DFT results

1. α-quartz SiO2 (P3221): DFT-LDA (remark: doubtful) orientationally averaged effective hole mass (harmonic average) 3.056 m_e
2. ScB₃N₄ (Pmm2): DFT-LDA DOS within ~0.2 eV of EF 0.183 states/eV per atom
3. LiAgAu₂Br₈ (P1̄): DFT-LDA (remark: doubtful: the gap is so narrow that the bands may be inverted) orientationally averaged effective hole mass (harmonic average) 1.638 m_e
4. Zr₃CN₂ (P3̄m1): DFT (PBEsol) formation enthalpy -1.65 eV per atom